Simulation summary

Formula  Space group  Case  Functional  Volume [Å³ per atom]
AgHSe  Aem2  +3% (100) biaxial strain  optB88-vdW  21.3